Computed values

Q: What does DFT-PBEsol give for a thin film exposing the (010) face of Au5Sc (~8 Å thick, outermost Au replaced by Pt)?
A: The theoretical E_gap is 0.00 eV.

Task: estimate the DFT (LDA) result for the neutral point defect Vac(Au) (11-fold site) in In2Ag2Au7 [No. 12] (33-atom supercell).
Answer: density of states within about 0.4 eV of the Fermi energy 0.310 states/eV per atom

Q: What does DFT-PBEsol give for the (11-20) surface of BaCu2Se2 [P-3m1] (10.4 Å film)?
A: The valence band maximum below the vacuum level is 3.40 eV.

Task: estimate the DFT-HSE06 result for the (101) Zn4CuHf5 surface [No. 123] (9.5 Å thick layer) (remark: doubtful: it includes the strain energy of another functional's geometry).
Answer: surface energy γ 2.08 J/m2